DFT results

crystal  space group  system  method  remark  result
V2Sn3O8  -  isolated sheet, +1.2% biaxial strain in its plane  HSEsol  -  calculated lowest direct bandgap 3.147 eV
HgIn2Se4  Aem2  -  PBE  doubtful: it includes the strain energy of another functional's geometry  formation enthalpy -0.43 eV/atom
Al3GaP3As  No. 8  -1% biaxial strain in the (001) plane  PBEsol+D3(BJ)  -  m_h* (harmonic average over directions) 0.272 m0
Sc2CS  No. 156  -1.5% biaxial strain in the (0001) plane  PET-OMat-S (machine-learned potential)  -  volume per atom 19.8 Å3/atom